{"formula": "orthorhombic CaLaGaO₄ (121) surface", "sg": "No. 62", "xc": "r2SCAN", "remark": "may be polar", "surface energy σ [J m⁻²]": 1.32}
{"formula": "rhombohedral Sr₄SnSe₂S₃", "sg": "No. 166", "xc": "r2SCAN", "r2SCAN electronic dielectric constant": 5.71}
{"formula": "tetragonal TlCl₂", "sg": "No. 88", "xc": "r²SCAN+rVV10", "magnetic moment [μB per atom]": 0.00}
{"formula": "triclinic BeCd₇Si₈As₁₂P₄", "sg": "No. 1", "xc": "B3LYP", "crystal density [g/cc]": 4.50, "energy relative to competing phases [meV atom⁻¹]": 31}
{"formula": "B82-Zr2Al", "sg": "P63/mmc", "xc": "r2SCAN", "shear modulus [GPa]": 59, "elastic modulus [GPa]": 149}
{"formula": "bismuthinite (Bi₂S₃)", "sg": "No. 62", "xc": "r²SCAN+rVV10", "magnetic moment [μB per atom]": 0.00}
{"formula": "MgNbRhZn", "sg": "F-43m", "xc": "HSE06", "computed band gap E_g [eV]": 0.96}
{"formula": "hexagonal HfRu₃Be₂Al₆", "sg": "No. 191", "xc": "r2SCAN", "magnetic moment [μB per atom]": 0.00}